Simulation summary

## Fe$_{14}$CrV in Cmmm
r2SCAN results
electrons per atom (filled shells, V 3d): 3.9
band centre from the Fermi level (filled shells, V 3d): -2.58 eV
electrons per atom (filled shells, Cr 3d): 5.0
band centre from the Fermi level (filled shells, Cr 3d): -3.16 eV
electrons per atom (filled shells, Fe 3d): 6.8
band centre from the Fermi level (filled shells, Fe 3d): -2.50 eV

## GaMnTl$_{2}$Se$_{4}$ in I$\bar{4}$
r²SCAN+rVV10 results
mean electron effective mass: 2.50 m_e

## Ti3TaSn2 in Cmmm
r2SCAN results
states at the Fermi level: 0.60 per eV per atom

## PtRhHf$_{2}$ in Pmc2$_{1}$
r2SCAN results
volume: 18 Å³/atom

## KMgPO4·6H2O in Pmn21
r²SCAN+rVV10 results
field gradient Vzz (K): -2.07 ×10²¹ V/m²
field gradient's asymmetry (K): 0.43
quadrupole coupling size (K): 3.02 MHz
highest NQR line (K): 1.56 MHz
field gradient Vzz (Mg): 0.84 ×10²¹ V/m²
field gradient's asymmetry (Mg): 0.44

## In$_{2}$Ni$_{9}$Ti in P4/mmm
r2SCAN results
electrons per atom (filled shells, Ti 3d): 2.9
band centre from the Fermi level (filled shells, Ti 3d): -2.63 eV
electrons per atom (filled shells, Ni 3d): 8.9
band centre from the Fermi level (filled shells, Ni 3d): -1.84 eV
electrons per atom (filled shells, In 5s): 1.3
band centre from the Fermi level (filled shells, In 5s): -6.65 eV

## vanadium tetraphosphide in C2/m
r2SCAN results
remark: With all its spins parallel, the crystal lies 14 meV per spin above this order in r2SCAN, which is far less than in the model. So its spins don't follow the model, and none of these values can be relied on
mean spins with what they induce (V): 0.98 μB

## Ga$_{4}$AuPtSc$_{2}$ in Amm2
r2SCAN results
shear modulus: 61.7 GPa
Young's modulus: 159 GPa
Poisson ratio: 0.28
density: 9.21 g/cm³
hydrostatic bulk modulus: 122 GPa
universal anisotropy index: 0.52

## Ir$_{5}$Rh$_{4}$Co in P4/mmm
r2SCAN results
formation energy: 0.0 eV/atom

## NiCaBa in P2$_{1}$/m
r²SCAN+rVV10 results
field gradient Vzz (Ba): -8.62 ×10²¹ V/m²
field gradient's asymmetry (Ba): 0.43
quadrupole coupling size (Ba): 49.2 MHz
highest NQR line (Ba): 25.4 MHz
field gradient Vzz (Ca): 2.25 ×10²¹ V/m²
field gradient's asymmetry (Ca): 0.97

## PaSrNa$_{2}$F$_{8}$ in I$\bar{4}$m2
r2SCAN results
volume: 15 Å³/atom

## Ba$_{2}$OsO$_{6}$H in Cm
r2SCAN results
mean spins with what they induce (Os): 1 μB

## beta-BiCsS$_{2}$ in P2$_{1}$/c
r²SCAN+rVV10 results
electrons per atom (filled shells, Cs 5p): 6.0
band centre from the valence band top (filled shells, Cs 5p): -7.76 eV
electrons per atom (filled shells, Bi 6s): 1.9
band centre from the valence band top (filled shells, Bi 6s): -9.95 eV
electrons per atom (filled shells, Bi 6p): 2.3
electrons per atom (filled shells, S 3p): 4.8

## Ni12Sn3Si in P4/mmm
r2SCAN results
elastic constant (C11): 289 GPa
elastic constant (C12): 146 GPa
elastic constant (C13): 154 GPa
elastic constant (C33): 284 GPa
elastic constant (C44): 114 GPa
elastic constant (C66): 113 GPa

## C16H14Cl2O3 in P21
r²SCAN+rVV10 results
hole mass (at 7° from the normal to the bc plane): 2.1 m_e
hole mass (at 7° from c): 3.9 m_e

## NiCa$_{2}$AsO$_{6}$ in P2$_{1}$/m
r²SCAN+U results
mean Bader basin volume (Ca): 10.9 Å³
mean Bader basin volume (Ni): 7.8 Å³
mean Bader basin volume (As): 5.9 Å³
mean Bader basin volume (O): 11.7 Å³

## UBi$_{3}$K$_{3}$S$_{8}$ in R$\bar{3}$m
r²SCAN+rVV10 results
hole mass (in the ab plane): 14 m_e

## AuK$_{4}$OCl in Cmcm
r²SCAN+rVV10 results
field gradient Vzz (O): 1.49 ×10²¹ V/m²
field gradient's asymmetry (O): 0.09
quadrupole coupling size (O): 0.921 MHz
highest NQR line (O): 0.276 MHz
field gradient Vzz (Cl): -0.86 ×10²¹ V/m²
field gradient's asymmetry (Cl): 0.26

## AgBa$_{2}$TeO$_{6}$ in Fm$\bar{3}$m
r2SCAN results
wavelength (dip in reflectance): 550 nm
reflectance (dip in reflectance): 1 %

## CaCu4Ag8 in I4/mmm
r2SCAN results
shear modulus: 31.1 GPa
Young's modulus: 84.7 GPa
Poisson ratio: 0.36
density: 8.89 g/cm³
hydrostatic bulk modulus: 101 GPa
universal anisotropy index: 0.39

## Pt$_{3}$RhBa$_{8}$ in R$\bar{3}$m
r²SCAN+rVV10 results
reflectance (450 nm): 28 %
reflectance (550 nm): 40 %
reflectance (633 nm): 37 %
reflectance (650 nm): 37 %

## SnGa$_{3}$Ba$_{2}$ in Pmm2
r2SCAN results
electrons per atom (filled shells, Ba 5p): 6.0
band centre from the Fermi level (filled shells, Ba 5p): -13.88 eV
electrons per atom (filled shells, Ga 4s): 1.2
band centre from the Fermi level (filled shells, Ga 4s): -6.55 eV
electrons per atom (filled shells, Ga 4p): 2.6
band centre from the Fermi level (filled shells, Ga 4p): -2.37 eV

## C$_{12}$H$_{8}$Ag$_{3}$N$_{3}$O$_{7}$ in P$\bar{1}$
r²SCAN+rVV10 results
elastic constant (C45): -0.9 GPa
elastic constant (C46): -0.4 GPa
elastic constant (C56): 0.1 GPa

## AlInMgS$_{4}$ in Imma
r²SCAN shifted to the HSE06 gap results
calculated onset above band gap: 0.59 eV
onset of direct absorption at 10 per μm: 4.07 eV
direct absorption at 589 nm: 0.00 per μm
efficiency of an ideal solar cell 0.5 μm thick by direct absorption: 8.2 %